Simulation summary

* InGaZnO4 (R3m) with Ti on 6.25% of the In sites (7.7×10²⁰ cm⁻³), crystal with Ga and Zn in separate layers, periodic array of neutral dopants, at the undoped r2SCAN lattice, no spin-orbit coupling: LAK on r2SCAN geometries (remark: not checked against measurements; dopant states pin the Fermi level, so the carrier count is an estimate) mean energy of the lowest Ti d level in the conduction band (above the valence band edge) 2.92 eV, bottom of the lowest Ti d level in the conduction band (above the valence band edge) 2.91 eV, top of the lowest Ti d level in the conduction band (above the valence band edge) 2.93 eV, filling of the lowest Ti d level in the conduction band 0.0 %, share on Ti of the lowest Ti d level in the conduction band 84 %
* Zn-site-doped InGaZnO₄ (R3m, Ti/(Ti + Zn) = 6.25 at.%, N_Ti = 7.7×10²⁰ cm⁻³), crystal with separate Ga and Zn layers, neutral dopants in a periodic supercell, undoped r2SCAN lattice parameters, without SOC: LAK on r2SCAN geometries (remark: not checked against measurements) mean energy of the lowest Ti d level in the conduction band (above the valence band edge) 3.64 eV, bottom of the lowest Ti d level in the conduction band (above the valence band edge) 3.57 eV, top of the lowest Ti d level in the conduction band (above the valence band edge) 3.69 eV, filling of the lowest Ti d level in the conduction band 1 %, share on Ti of the lowest Ti d level in the conduction band 65 %